DFT results

NaO8P2Sb in C2/m, #12 / r2SCAN+rVV10 / formation energy from the elements: -2.17 eV per atom
Cu2GeTe3 in Imm2 / r2SCAN+rVV10 / formation energy from the elements: -0.10 eV per atom [measured: Cu2GeTe3 (phase not stated): formation enthalpy = -92 kJ/mol (298 K, EMF)]
KNbS2 in P63/mmc / r²SCAN / formation energy from the elements: -1.39 eV per atom
Fe3Ni2B4 in Immm / r²SCAN / formation energy from the elements: -0.19 eV per atom
B2Li2O5 in C2, #5 / r2SCAN+rVV10 / formation energy from the elements: -2.21 eV per atom
O3TiTl2 in Cmcm, #63 / r²SCAN / formation energy from the elements: -2.07 eV per atom
BGeLiO4 in I-4, #82 / r2SCAN+rVV10 / formation energy from the elements: -2.30 eV per atom
Y(CO3)(OH) in P212121 / r²SCAN / formation energy from the elements: -2.34 eV per atom
ScSiB3O8 in P21/c / r²SCAN / formation energy from the elements: -2.90 eV per atom
Br6Cs2MgMn in Fm-3m, #225 / r2SCAN+rVV10 / formation energy from the elements: -1.74 eV per atom
CaLuNi in Cmcm, #63 / r²SCAN / formation energy from the elements: -0.25 eV per atom
BeF6HgLi2 in C2, #5 / r²SCAN / formation energy from the elements: -2.76 eV per atom
H3Hg4Sc in P3m1, #156 / r2SCAN+rVV10 / formation energy from the elements: -0.21 eV per atom
NaBiCl4 in P-1 / r2SCAN+rVV10 / formation energy from the elements: -1.54 eV per atom
YAlSi in Cmcm / GGA-PBEsol / formation energy from the elements: -0.69 eV per atom
Br2MoO4Zn2 in C2, #5 / r2SCAN+D4 / formation energy from the elements: -1.64 eV per atom
Br2Sr in Pnma, #62 / r2SCAN+rVV10 / formation energy from the elements: -2.41 eV per atom [measured: Br2Sr (P4/n): formation enthalpy = -717.6 kJ/mol, or -2.479 eV/atom (298 K)]
half-Heusler MgPdSb in F-43m / GGA-PBEsol / formation energy from the elements: -0.63 eV per atom
F6Ra2Zn in Fm-3m, #225 / r²SCAN / formation energy from the elements: -3.57 eV per atom
Ca2GaGeN2 in P4mm, #99 / r2SCAN+rVV10 / formation energy from the elements: -0.89 eV per atom
Cs2O6PSb in Cmcm, #63 / r²SCAN / formation energy from the elements: -2.16 eV per atom
Hg2SbSr in Cmcm, #63 / r²SCAN / formation energy from the elements: -0.54 eV per atom
BrLuO3Ti in C2/m, #12 / r²SCAN / formation energy from the elements: -3.24 eV per atom
FeMn2O6Sb in R-3, #148 / r2SCAN+U / formation energy from the elements: -1.81 eV per atom